Simulation summary

[DFT (r2SCAN)] manganese monotelluride (space group #87), using the NiTe cell parameters: magnetic moment = 1.81 μ_B/atom
[DFT-PBEsol] TbPt₂Si₂ (space group #139): magnetic moment = 1.18 μ_B/atom